Calculations on TaNiSe₂Te₂ (space group P6̄m2) with r²SCAN yield a DOS within ~0.2 eV of E_F of 0.538 states/eV per atom.

Calculations on TaPb₂ScS₆ (space group Fm3̄m) with GGA-PBE (remark: doubtful: it includes the strain energy of another functional's geometry) yield an E_f of -0.9 eV per atom.

Calculations on MoVSeTe₃ (space group P3m1) with LDA (remark: doubtful) yield a DOS within ~0.2 eV of E_F of 0.441 states/eV per atom and a spin polarisation near the Fermi level of -5.62 %.

Calculations on β-GaAlO3 (space group C2/m) (-1.2% biaxial strain in the (010) plane) with GGA-PBE yield a volume of 10 Å^3/atom.

With rev-vdW-DF2, we obtain for MoSeTe (space group P-6m2) (+1.5% biaxial strain in the (0001) plane) a volume of 24 Å^3/atom.

Calculations on Mo₂WVS₈ (space group P3m1) (lattice fixed to that of NbWMo₂S₈) with GGA-PBE yield a magnetic moment per atom of 0.1 Bohr magnetons per atom.

Calculations on V₃WO₈ (space group Cmmm) with GGA-PBEsol (remark: doubtful: it includes the strain energy of another functional's geometry) yield an E_f of -2.4 eV per atom.

Calculations on LiNaI₆O₁₆ (space group P4̄) (ε_biax = -1.6% in the (100) plane) with PET-OMat-S (machine-learned potential) (remark: doubtful: the cells may differ in a second way, such as a distortion that only some of them made, so their differences needn't come from the stated change) yield a volume of 16 Å^3/atom.